When the reaction AlF2I(g) → AlFI(g) + F(g) is calculated with B2GP-PLYP-D3(BJ)//ωB97X-D3(BJ) (remark: not checked against measurements), the bond dissociation energy at 0 K is 6.49 eV.
We ran r2SCAN-D4//ωB97X-D3(BJ) on the gas-phase dissociation SeH(NMe2) → SeH + NMe2 (remark: not checked against measurements) and found that its bond dissociation energy at 0 K is 1.82 eV.
When the reaction MoCl2Br2(g) → MoCl2Br(g) + Br(g) is calculated with CCSD(T)//ωB97X-D3(BJ) (remark: not checked against measurements; some of this molecule's thresholds have a large triples correction), the bond dissociation energy at 0 K is 2.77 eV.
We ran CCSD(T)//ωB97X-D3(BJ) on the reaction PH(CF3)(g) → P(CF3)(g) + H(g) (remark: not checked against measurements) and found that its bond dissociation energy at 0 K is 3.25 eV.
When the gas-phase dissociation Ti(OiPr)4 → Ti(OiPr)3 + OiPr is calculated with ωB97M-V//ωB97X-D3(BJ) (remark: not checked against measurements), the bond dissociation energy at 0 K is 4.03 eV.
We ran CCSD(T)//ωB97X-D3(BJ) on the reaction SiCl(NH2)3(g) → SiCl(NH2)2(g) + NH2(g) (remark: not checked against measurements) and found that its bond dissociation energy at 0 K is 4.79 eV.
When the gas-phase dissociation V(NMe2)3 → V(NMe2)2 + NMe2 is calculated with B2GP-PLYP-D3(BJ)//ωB97X-D3(BJ) (remark: not checked against measurements), the bond dissociation energy at 0 K is 3.19 eV.
We ran r2SCAN-D4//ωB97X-D3(BJ) on the gas-phase dissociation GeMe3(CH2tBu) → GeMe3 + CH2tBu (remark: not checked against measurements) and found that its bond dissociation energy at 0 K is 3.00 eV.
We ran B2GP-PLYP-D3(BJ)//ωB97X-D3(BJ) on the reaction CHBrI2(g) → CHI2(g) + Br(g) (remark: not checked against measurements) and found that its bond dissociation energy at 0 K is 2.48 eV.
We ran B2GP-PLYP-D3(BJ)//ωB97X-D3(BJ) on the reaction Mo(CO)(N2)(g) → Mo(N2)(g) + CO(g) (remark: not checked against measurements; a ground state's spin is unsure; a ligand is only loosely held, with no true bond) and found that its bond dissociation energy at 0 K is 1.26 eV.
When the gas-phase dissociation AlOCl → AlO + Cl is calculated with PBE0-D3(BJ)//ωB97X-D3(BJ) (remark: not checked against measurements), the bond dissociation energy at 0 K is 4.26 eV.
We ran r2SCAN-D4//ωB97X-D3(BJ) on the gas-phase dissociation GeMe(OMe)3 → Ge(OMe)3 + CH3 (remark: not checked against measurements) and found that its bond dissociation energy at 0 K is 3.10 eV.
We ran ωB97M-V//ωB97X-D3(BJ) on the reaction La(SiH3)3(g) → La(SiH3)2(g) + SiH3(g) (remark: not checked against measurements) and found that its bond dissociation energy at 0 K is 2.34 eV.
When the reaction MoO2(OH)2(g) → MoO2(OH)(g) + OH(g) is calculated with PBE0-D3(BJ)//ωB97X-D3(BJ) (remark: not checked against measurements), the bond dissociation energy at 0 K is 4.54 eV.
We ran PBE0-D3(BJ)//ωB97X-D3(BJ) on the reaction SnH(OH)2(g) → Sn(OH)2(g) + H(g) (remark: not checked against measurements) and found that its bond dissociation energy at 0 K is 0.92 eV.
When the gas-phase dissociation As2H4 → AsH2AsH + H (parent molecule: diarsane) is calculated with ωB97M-V//ωB97X-D3(BJ) (remark: not checked against measurements), the bond dissociation energy at 0 K is 3.03 eV.
We ran r2SCAN-D4//ωB97X-D3(BJ) on the gas-phase dissociation HfCp(NMe2)2 → Hf(NMe2)2 + Cp (remark: not checked against measurements) and found that its bond dissociation energy at 0 K is 4.39 eV.
When the gas-phase dissociation Mo(CO)5(N2) → Mo(CO)4(N2) + CO is calculated with ωB97M-V//ωB97X-D3(BJ) (remark: not checked against measurements), the bond dissociation energy at 0 K is 1.52 eV.
We ran PBE0-D3(BJ)//ωB97X-D3(BJ) on the gas-phase dissociation TaCl3(OtBu) → TaCl2(OtBu) + Cl (remark: not checked against measurements) and found that its bond dissociation energy at 0 K is 4.37 eV.
We ran r2SCAN-D4//ωB97X-D3(BJ) on the gas-phase dissociation Ru(NH2)3 → Ru(NH2)2 + NH2 (remark: not checked against measurements; a ground state's spin is unsure) and found that its bond dissociation energy at 0 K is 3.30 eV.
When the gas-phase dissociation SnCp(OH) → SnCp + OH is calculated with PBE0-D3(BJ)//ωB97X-D3(BJ) (remark: not checked against measurements), the bond dissociation energy at 0 K is 3.90 eV.
We ran ωB97M-V//ωB97X-D3(BJ) on the reaction GaFI(g) → GaI(g) + F(g) (remark: not checked against measurements) and found that its bond dissociation energy at 0 K is 3.23 eV.
We ran r2SCAN-D4//ωB97X-D3(BJ) on the gas-phase dissociation BCl(NMe2) → BCl + NMe2 (remark: not checked against measurements) and found that its bond dissociation energy at 0 K is 3.86 eV.
When the gas-phase dissociation Hf(NMe2)(OH)3 → Hf(OH)3 + NMe2 is calculated with r2SCAN-D4//ωB97X-D3(BJ) (remark: not checked against measurements), the bond dissociation energy at 0 K is 3.73 eV.
When the gas-phase dissociation InBr3(NHMe2) → InBr3 + HNMe2 is calculated with B2GP-PLYP-D3(BJ)//ωB97X-D3(BJ) (remark: not checked against measurements), the bond dissociation energy at 0 K is 1.49 eV.
When the gas-phase dissociation CoCl2(AsH3) → CoCl(AsH3) + Cl is calculated with PBE0-D3(BJ)//ωB97X-D3(BJ) (remark: not checked against measurements), the bond dissociation energy at 0 K is 3.60 eV.
We ran PBE0-D3(BJ)//ωB97X-D3(BJ) on the gas-phase dissociation MoO(Me-amd) → MoO + Me-amd (Me-amd: N,N'-dimethylacetamidinato) (remark: not checked against measurements) and found that its bond dissociation energy at 0 K is 4.48 eV.
We ran CCSD(T)//ωB97X-D3(BJ) on the gas-phase dissociation NMe → N + CH3 (remark: not checked against measurements) and found that its bond dissociation energy at 0 K is 3.00 eV.
We ran B2GP-PLYP-D3(BJ)//ωB97X-D3(BJ) on the gas-phase dissociation HfMe4 → HfMe3 + CH3 (remark: not checked against measurements) and found that its bond dissociation energy at 0 K is 3.50 eV.
We ran CCSD(T)//ωB97X-D3(BJ) on the gas-phase dissociation Li(OAc) → Li + OAc (remark: not checked against measurements) and found that its bond dissociation energy at 0 K is 5.27 eV.
When the gas-phase dissociation RuCp(CO) → RuCp + CO is calculated with r2SCAN-D4//ωB97X-D3(BJ) (remark: not checked against measurements), the bond dissociation energy at 0 K is 2.80 eV.
We ran PBE0-D3(BJ)//ωB97X-D3(BJ) on the gas-phase dissociation In(O)Me → InMe + O (remark: not checked against measurements) and found that its bond dissociation energy at 0 K is 3.29 eV.